Computed values

* TiNb₃C₂Ge₂ (P3m1): vdW-DF2 formation energy -0.51 eV/atom
* ordered Si₀.₂₅Ge₀.₇₅S₁.₅Se₀.₅ (P1): rVV10 (remark: doubtful: it relaxed to a cell whose proportions differ from the given one's by over 8%) formation energy -0.40 eV/atom
* Ba4Zn3HgAs4 (P1): PBE0 computed smallest direct gap 1.789 eV
* SnCuPd₂ (I4/mmm), biaxially strained by -3% in the (010) plane: DFT (PBEsol) computed band gap 0.00 eV
* ordered Mg₀.₂₅Zn₀.₇₅Se₀.₇₅Te₀.₂₅ (P3m1), biaxially strained by +1% in the (112̄0) plane: DD-r2SCANH computed band gap 1.85 eV
* AlGa₄N₃As₂ (Imm2): DFT (PBEsol) lowest optical phonon at the zone centre (negative if imaginary) 67.50 cm⁻¹
* VHfI₆ (P3̄1m): rVV10 (remark: not the ground state) net magnetic moment 0.37 μB/atom
* Ba₄AsTe₂I (I4/mmm): DFT (PBEsol) hole mass (harmonic mean over directions) 0.460 m_e, shear modulus (Hill average) 16.45 GPa, Young's modulus (Hill average) 41.71 GPa, elastic constant C11 76.05 GPa, elastic constant C12 8.49 GPa